Computed values

r2SCAN+U predicts that a randomly mixed alloy of (VₓGa₁₋ₓ)₂O₃ (x = 0.375) (space group #15) has a formation energy of -2.27 eV per atom. r2SCAN+rVV10 with HSE06 band edges predicts that V_H in C₆H₆AgNO₃S (space group #14) (site 4e at 0.13 -0.01 0.61, in equilibrium with the phases into which the crystal would decompose) (remark: further charges may be stable) has a formation energy with Fermi level in mid gap of 1.07 eV. DFT (r2SCAN) predicts that the (Al_Ga + Ga_Al) defect complex in ordered CoGa₀.₇₅Al₀.₂₅ (space group #123) (charge: 0) has an energy to exchange two nearby atoms of -0.01 eV. DFT (r2SCAN) predicts that neutral V_Ge in ordered Sn₀.₇₅Ge₀.₂₅ (space group #115) (Ge-rich) has a unrelaxed formation energy of 2.29 eV. DFT (r2SCAN) predicts that defect chalcopyrite Ga₂MnS₄ has a magnetic moment of 0.00 μB per atom. DFT (r2SCAN) gives the (100) surface of AlAu₄ (space group #198) (top layer Au, then Au, Au and Al) a tensile surface stress averaged over directions of 0.0 N/m. r2SCAN+rVV10 with HSE06 band edges gives Te_Sb in AlSbTeZn (space group #160) a transition level above valence band (+1/-1) of 1.75 eV and a transition level below conduction band (+1/-1) of 0.30 eV. hybrid DFT (HSE06) predicts that Hᵢ–Ca_Hf in monoclinic HfO₂ (space group #14) has a net spin moment (charge -1) of 0 μB and a net spin moment (charge -3) of 0 μB. r2SCAN with HSE06 band edges predicts that F_O in rhombohedral DyFO (in the growth that favours it most) has a formation energy with Fermi level at valence band top (charge +1) of -4.67 eV. r2SCAN with HSE06 band edges gives V_P in LaP₃Si (space group #14) (site 4e at 0.32 0.71 0.74, in the growth that favours it most) (remark: further charges may be stable) a formation energy with Fermi level at valence band top (charge +2) of 1.32 eV, a formation energy with Fermi level at valence band top (charge +1) of 0.99 eV and a formation energy with Fermi level at valence band top (charge 0) of 2.24 eV. r2SCAN+rVV10 with HSE06 band edges gives Coᵢ in 2H-MoS₂ a zero phonon line (hole capture at charge -1) of 0.86 eV, a relaxation energy (hole capture at charge -1) of 0.09 eV, a mean phonon energy (hole capture at charge -1) of 39 meV, a lower bound on the Huang Rhys factor (hole capture at charge -1) of 2.3, a classical barrier to nonradiative capture (hole capture at charge -1) of 1.64 eV and an emission peak if radiative (hole capture at charge -1) of 0.77 eV. DFT (r2SCAN) gives the (001) surface of Ge₂Ru₂Y (space group #139) (top layer Y, then Ge) a work function of 2.51 eV. DFT (r2SCAN) predicts that the (107) surface of Zr3Cu4Si6 (space group I4/mmm) (ending in Cu over ZrSi) has a surface energy of 1.66 J/m². r2SCAN with HSE06 band edges predicts that Li_Mg in corundum-type Mg₄Nb₂O₉ (site 4d at 1/3 2/3 0.02, in the growth that favours it most) (remark: further charges may be stable) has a formation energy with Fermi level at valence band top (charge 0) of 1.82 eV and a formation energy with Fermi level at valence band top (charge -1) of 2.97 eV. hybrid DFT (HSE06) predicts that Te_As–O_As in AlAs (remark: the host may rearrange around O_As–Te_As(0)) has a metastable transition level above valence band (+1/0) of 0.68 eV and a metastable transition level below conduction band (+1/0) of 1.42 eV. DFT (r2SCAN) predicts that F_O in zircon-type HfO₄Si (remark: the host may rearrange around F_O(-1)) has a metastable transition level above valence band (0/-1) of 3.98 eV. hybrid DFT (HSE06) gives the (111) surface of C₂₀H₂₈CoNa₂O₂₆ (space group #2) (top layer HO₃, then CH₅O, from the bulk band edges) an ionization energy of 6.63 eV. hybrid DFT (HSE06) gives the (103) surface of CuBS2 (space group I-42d) (ending in Cu over S, from the bulk band edges) an electron affinity of 3.17 eV. PBE0 predicts that P_Si–N_O in O₄SiZr (space group #141) (remark: N_O–P_Si(+6) may not be converged; N_O(+5) can rearrange into a lower defect; N_O(+5) may not be converged; the host may rearrange around N_O(+5)) has a binding energy (positive if they attract) (N_O(+5) + P_Si(+1) → N_O–P_Si(+6)) of -2.23 eV. r2SCAN with HSE06 band edges predicts that Mg on La's site in La3AlO6 (space group Cmc21) (site 8b at 0.19 0.39 0.04) (remark: further charges may be stable) has an emission width at 300 K (electron capture at charge 0) of 0.80 eV. r2SCAN with HSE06 band edges gives V_O in O₄SeTe (space group #9) (site 4a at 0.5 0.25 0.82) a transition level above valence band (-1/-2) of 3.59 eV and a transition level below conduction band (-1/-2) of 0.60 eV. r2SCAN with HSE06 band edges predicts that Sc_Ca in CaO₆Sc₂Ti (space group #146) (in the growth that favours it most) (remark: further charges may be stable; Its formation energy is below zero at every Fermi level, so either the crystal takes up this defect in bulk, or a competing phase that would limit it isn't listed) has a formation energy with Fermi level in mid gap of -1.65 eV. As measured, PbSe (Fm-3m) has an electron affinity of 4.2 eV. r2SCAN+rVV10 predicts that the (210) surface of rock-salt PbSe (top layer PbSe, then PbSe, from the bulk band edges) has an electron affinity of 3.96 eV. DFT (r2SCAN) predicts that the (001) surface of Magnéli phase O₉Ti₅ (top layer O, then Ti₂O and O) has a work function of 3.62 eV.